Simulation summary

amorphous Al2O3 with 7.2 OH per nm², Mo(CO)6 adsorbed on a full inhibitor layer of butyltrihydroxysilane (bound by Si(nBu)(OH)3 + OH* → SiC4H11O3* + H2O; 3.6 per nm²), 1.11 nm² cell
functional: HSE06-D3(BJ)//r2SCAN+rVV10
remark: not checked against measurements; one patch of a glass that a learned potential made; the reference layer relaxed to a lower form; the slab has a lower form
adsorption energy of the intact molecule, negative when bound: -0.55 eV

bare Cu(111), tricarbonyl(trimethylenemethane)ruthenium adsorbed on a full inhibitor layer of 1,2,4-triazole (bound by triazole → C2H2N3* + ½ H2; 5.4 per nm²), 1.48 nm² cell
functional: r2SCAN+rVV10
remark: not checked against measurements
adsorption energy of the intact molecule, negative when bound: -0.46 eV

Ru(0001), with a quarter layer of O in hcp hollows (2×2), bis(ethylcyclopentadienyl)ruthenium adsorbed on a full inhibitor layer of aniline (bound by aniline → C6H6N* + ½ H2; 4.0 per nm²), 1.76 nm² cell
functional: optB88-vdW//r2SCAN+rVV10
remark: not checked against measurements
adsorption energy of the intact molecule, negative when bound: -0.85 eV

amorphous HfO2 with 6.7 OH per nm², tetrakis(dimethylamido)hafnium adsorbed on a full inhibitor layer of acetic acid (bound by AcOH + OH* → C2H3O2* + H2O; 6.7 per nm²), less one molecule per cell,, 1.19 nm² cell
functional: ωB97M-V//r2SCAN+rVV10
remark: not checked against measurements; one patch of a glass that a learned potential made
adsorption energy of the intact molecule, negative when bound: -1.39 eV

bare (110) face of tungsten, MoCl5 adsorbed on a full inhibitor layer of imidazole (bound by imidazole → C3H3N2* + ½ H2; 6.1 per nm²), less one molecule per cell,, 1.48 nm² cell
functional: rev-vdW-DF2//r2SCAN+rVV10
remark: not checked against measurements; the adsorbed precursor is ionized, so this holds only at about one per cell; the inhibitors move aside, over an unknown barrier
adsorption energy of the intact molecule, negative when bound: -3.34 eV

α-cristobalite SiO₂(101) slab terminated with chlorine at 4.9 atoms/nm², MoCl5 adsorbed, 1.63 nm² cell
functional: HSE06-D3(BJ)//r2SCAN+rVV10
remark: not checked against measurements
adsorption energy of the intact molecule, negative when bound: -0.54 eV

TiN(111) terminated by a full O overlayer where the next N plane would sit, with one H per three O, dicarbonyl(cyclopentadienyl)cobalt adsorbed, 0.93 nm² cell
functional: optB88-vdW//r2SCAN+rVV10
remark: not checked against measurements
adsorption energy of the intact molecule, negative when bound: -1.03 eV

bare NiAl(110), MoCl5 adsorbed on a full inhibitor layer of butanethiol (bound by BuSH → C4H9S* + ½ H2; 6.5 per nm²), 0.92 nm² cell
functional: optB88-vdW//r2SCAN+rVV10
remark: not checked against measurements; the adsorbed precursor is ionized, so this holds only at about one per cell
adsorption energy of the intact molecule, negative when bound: -1.27 eV

bare Mo(110), bis(cyclopentadienyl)dihydridomolybdenum adsorbed on a full inhibitor layer of acetic acid (bound by AcOH → C2H3O* + O* + ½ H2; 3.9 per nm²), 1.54 nm² cell
functional: rev-vdW-DF2//r2SCAN+rVV10
remark: not checked against measurements
adsorption energy of the intact molecule, negative when bound: -0.71 eV

wurtzite CoO(0001) with 5.7 bridging OH per nm² (a model of cobalt's native oxide), carrying the product of O-H* + Mo(NMe2)4 → O-Mo(NMe2)3* + HNMe2, H2 adsorbed, 1.40 nm² cell
functional: r2SCAN+rVV10
remark: not checked against measurements; the precursor's own reaction is doubtful; the reference surface relaxed to a lower form
adsorption energy of the intact molecule, negative when bound: -0.11 eV

amorphous MoO3 with 4.1 OH per nm² (a model of molybdenum's native oxide), H2 adsorbed on a full inhibitor layer of ethanol (bound by EtOH + OH* → C2H5O* + H2O; 3.4 per nm²), 1.46 nm² cell
functional: r2SCAN+rVV10
remark: this method missed its lab check on layers' densities and losses; one patch of a glass that a learned potential made
adsorption energy of the intact molecule, negative when bound: -0.15 eV